DFT results

Pt/a-ZrO$_2$ gate stack | DFT-r2SCAN (remark: a learned potential made the glass) | work function Φ of the detached electrode: 5.36 eV | unrelaxed W$_{sep}$: 1.41 J/m2